DFT results

[r²SCAN+rVV10] Zn3InBi3 (P3, no. 143): ΔEf = 0.01 eV per atom
[r2SCAN meta-GGA] RbDy2AlO5 (P2, no. 3): ΔEf = -3.33 eV per atom
[GGA-PBEsol] BaNiC2 (P4/mmm, no. 123): ΔEf = 0.02 eV per atom
[r²SCAN+rVV10] Pr2Cd3Sb4 (Cm, no. 8), without spin polarization: ΔEf = -0.67 eV per atom
[r²SCAN+rVV10] LaNbS4 (Pc, no. 7): ΔEf = -1.60 eV per atom
[r2SCAN meta-GGA] CaPtGa2O5 (C2/m, no. 12): ΔEf = -1.92 eV per atom
[r2SCAN meta-GGA] Cm2CoB3 (P6/mmm, no. 191): ΔEf = -0.21 eV per atom
[r²SCANh] LiAgMgSiS4 (Pc): ΔEf = -1.09 eV per atom
[r²SCAN+rVV10] Ti2Au5As2 (P21/m): ΔEf = -0.44 eV per atom
[r²SCAN+U+rVV10] V2OCl4 (C2/m, no. 12): ΔEf = -1.75 eV per atom
[r2SCAN meta-GGA] BaCu3O4 (P4/mmm, no. 123): ΔEf = -1.29 eV per atom
[r2SCAN meta-GGA] Cu3GaO3 (P1, no. 1): ΔEf = -1.04 eV per atom
[r2SCAN meta-GGA] Cu4ZnO3 (P6_3/mmc, no. 194): ΔEf = -0.58 eV per atom
[r2SCAN meta-GGA] Zn2Ga2O5 (C2/m): ΔEf = -1.88 eV per atom
[r²SCAN+rVV10] Sc2MnAlBi (Pmc21): ΔEf = -0.27 eV per atom
[HSE06 hybrid DFT] BiPaPuO6 (C2/m): ΔEf = -2.95 eV per atom
[r2SCAN meta-GGA] NiNb2N4 (Immm): ΔEf = -0.54 eV per atom
[r2SCAN meta-GGA] TiWSi (Fddd, no. 70): ΔEf = -0.51 eV per atom
[r²SCAN+rVV10] Sn2Ge2Sb5 (P-3m1, no. 164): ΔEf = 0.03 eV per atom
[r2SCAN meta-GGA] La2Rh3C2 (P1, no. 1): ΔEf = -0.52 eV per atom
[r²SCAN+rVV10] V2SiSe5 (P-1, no. 2): ΔEf = -0.78 eV per atom
[r²SCAN+U+rVV10] BiPdO3 (C2/c): ΔEf = -1.01 eV per atom
[r2SCAN meta-GGA] Zn4HfN4 (R-3m, no. 166): ΔEf = -0.41 eV per atom
[r2SCAN meta-GGA] Ag2Zn3O4 (P-3m1, no. 164): ΔEf = -1.00 eV per atom
[r2SCAN meta-GGA] YNb3O6 (P1, no. 1): ΔEf = -2.83 eV per atom
[r²SCAN+rVV10] Ge3TaSb23Se43 (R3, no. 146): ΔEf = -0.23 eV per atom
[r²SCAN+U] ordered spinel Li2NiMn3O8: ΔEf = -1.97 eV per atom
[r²SCAN+rVV10] WFeBi2 (Cm, no. 8): ΔEf = 0.07 eV per atom
[r²SCAN+U] Li2NiMn2AlO8 (C2/m, no. 12): ΔEf = -2.15 eV per atom
[r²SCAN+U] La5V2O12 (C2, no. 5): ΔEf = -3.42 eV per atom
[r2SCAN meta-GGA] AlCr2V4N7 (R-3m, no. 166), without spin polarization: ΔEf = -1.02 eV per atom
[r2SCAN meta-GGA] silicon pyrophosphate (C2/c, no. 15): ΔEf = -2.47 eV per atom